Computed values

formula  symmetry  system  method  remark  result
α-quartz SiO2(0001) with 9.7 geminal silanols per nm²  -  etch step (*O)2Si(OH)2 + HF(g) → (*O)SiF(OH)2 + *OH (HF breaking the Si-O back bond), 1.44 nm² cell  RPBE//r2SCAN+rVV10  not checked against measurements  adsorption energy before reaction (negative if bound) -0.29 eV; reaction energy (from the separated reactants to the product) 0.43 eV; reaction energy (from the separated reactants to the product, at the best site found) 0.07 eV
amorphous HfO$_2$ with 6.7 OH groups/nm²  -  surface Hf atom (bonded to 6 O, and to F of the adsorbate; 3.1 Å below the adsorbate-free surface's top heavy atom) beside intact adsorbed WF6, areal coverage of 0.84 per square nanometer  r2SCAN+rVV10  one small patch, and a learned potential made the glass; partly dissociated, with a bond stretched by over 18%; a bond of the surface opens  shortest bond length Hf-O 2.04 Å; longest bond length Hf-O 2.26 Å; bond length Hf-F (to the adsorbate) 2.13 Å
Ru(butadiene)(ethylbenzene)/N$_2$O thermal ALD process for Ru on Ru(0001)  -  doses: 10 Pa for 2 s then 100 Pa for 10 s, with 5 s purges, PhEt: ethylbenzene  a mean-field microkinetic model on rev-vdW-DF2 (worse than guessing on published processes)  this model missed its lab check; the precursor already loosens a ligand as it lands; the model has no sink for the precursor's carbon, so any that stays limits growth; no sign that the precursor is stable; rests on which adsorbates are assumed to crowd each other; the precursor may go on decomposing, so the real window may end far lower; the film may be impure  highest temperature of the ALD window (scanned from 50 to 400 °C) 400 °C
V_O defect in the interface region of GeO$_2$ on Ge(001)  -  a-GeO$_2$ side, 3.5 Å from interface 2, site with 2 Ge nearest neighbors  HSE06  one site in one model; this method missed its lab check  isotropic Ge-73 hyperfine coupling of the atom with the most spin (charge state +1) -625.7 MHz
Si-Ge bond oxidation by CH3CO3H(aq) (SiGe under native oxide, cluster model Si(OSiH$_3$)(GeH$_3$)$_2$-GeH$_3$)  -  oxidation in a single elementary step, 1 molar etchant, 3 more waters included explicitly  r2SCAN-D4/SMD//B3LYP-D4  this method missed its lab check  Gibbs energy of the reactant complex relative to the separated reactants (25 °C) 25.6 kJ/mol; Gibbs energy of the transition state relative to the separated reactants (Si-O forms, Ge-O forms, Si-Ge breaks, O-O breaks and H transfer, 25 °C) 59.5 kJ/mol; Gibbs energy of the product complex relative to the separated reactants (25 °C) -412.6 kJ/mol
surface reaction Ir(C$_2$H$_4$)(CO)$_3$_ads → Ir(CO)$_3$_ads + C$_2$H$_4$_ads over Ir(111)  -  -  harmonic transition-state theory on r2SCAN+rVV10//rev-vdW-DF2  the same calculation in rev-vdW-DF2 missed its lab check on barriers; a ligand is bound by another atom than usual; an earlier saddle may be higher  log10 of the forward rate constant in s⁻¹ (200 °C) 3.7; log10 of the forward rate constant in s⁻¹ (300 °C) 5.5; log10 of the forward rate constant in s⁻¹ (400 °C) 6.8
Ga_Al defect 4.3 Å beneath the Al/Rh-terminated (110) surface of RhAl  -  -  BEEF-vdW on rescaled rev-vdW-DF2 geometries  the same calculation in rev-vdW-DF2 missed its lab check on pure metals  substitution energy (Ga taken from gaseous GaH3 minus 3/2 H2, Al returned to solid Al) -0.51 eV
Co at the coincidence interface of Ru(0001) with bcc Ta(110)  -  one solute atom per 0.76 nm², matched at 6:5 surface cells, rotated by 19.5°, Ta strained by 0.2% and -1.8%  r2SCAN  this method missed its lab check; an idealized interface, with no sites tried inside the Ta; the conductor would break within itself first  Rice-Wang change in the work of separation per solute atom (negative if embrittling) (solute on the Ru fracture surface) -0.15 eV; change in the work of separation per area (solute on the Ru fracture surface) -0.03 J/m²
intermetallic LaNiGa$_2$  Cmmm  r2SCAN-relaxed structure, a < c < b  HSE06 + Boltzmann transport with a constant relaxation time  the same calculation in r2SCAN missed its lab check on Hall coefficients for a constant mean free path; so anisotropic that a polycrystal's value can lie far from the mean  ordinary weak-field Hall coefficient at 295 K (negative if electron-like) (field along a) 1.22 ×10⁻¹⁰ m³/C; ordinary weak-field Hall coefficient at 295 K (negative if electron-like) (field along b) 0.743 ×10⁻¹⁰ m³/C; ordinary weak-field Hall coefficient at 295 K (negative if electron-like) (field along c) 3.35 ×10⁻¹⁰ m³/C; ordinary weak-field Hall coefficient at 295 K (negative if electron-like) (averaged over directions) 1.77 ×10⁻¹⁰ m³/C
In$_2$O$_3$ (amorphous)  -  O atom (of those within 4 Å) whose 1s level changes most at an O vacancy holding one H (charge +1)  LAK ΔSCF on r2SCAN geometries  not checked against measurements; a learned potential made the glass; some sites include a lasting rearrangement of the glass  scatter (1σ) of the core-level O 1s binding-energy shift (over 12 sites) 0.31 eV
reaction Al(CH3CH(CH2)CH3)(dmap)* → Al(CH3CH(CH2)CH3)* + dmap* on Al/Ni-terminated NiAl(110)  -  dmap: 1-dimethylamino-2-propoxide  r2SCAN+rVV10//rev-vdW-DF2  this method puts whole depositions too far uphill  reaction energy (each species adsorbed separately) 0.84 eV
one Na atom on free-standing monolayer 1H-WS2 with two neighbouring empty S columns  -  -  rev-vdW-DF2 on r2SCAN+rVV10 geometries  not checked against measurements  barrier to pass through the sheet from where it lands 4.92 eV